Calculated properties

Task: estimate the r2SCAN on HSE06 geometries result for the Al$_\text{Hf}$-H$_\text{i}$ complex in m-hafnia (charge +1, spin 1/2, about C1 symmetry, nucleus: Hf with 7 O at 2.01 to 2.29 Å, 2.13 Å from the atom with the most spin) (remark: a lower, rearranged state exists; the isotropic part lacks core polarization).
Answer: ¹⁷⁷Hf isotropic hyperfine parameter a$_{iso}$ -20.0 MHz and ¹⁷⁷Hf dipolar HFC A$_{dip}$ (A∥ = A$_{iso}$ + 2A_dip) -0.73 MHz